Computed values

formula & symmetry & functional & bulk modulus [GPa] \\
\hline
Lu-Y-Os-Au compound LuYOsAu & F$\bar{4}$3m & PET-MAD-S 1.6 (machine-learned potential) & 108 \\